{"compound": "Zn4Se2STe", "space_group": "Pmm2, #25", "method": "PET-MAD-S 1.6 (machine-learned potential)", "Voigt–Reuss–Hill shear modulus [GPa]": 29.41, "Young's modulus (Voigt–Reuss–Hill average) [GPa]": 75.67, "highest Γ-point phonon frequency of the simulation cell [cm^-1]": 297.1, "Hill-averaged Poisson ratio": 0.286, "longitudinal wave velocity of the polycrystalline aggregate [km/s]": 4.358, "transverse sound velocity v_t of the polycrystalline aggregate [km/s]": 2.384}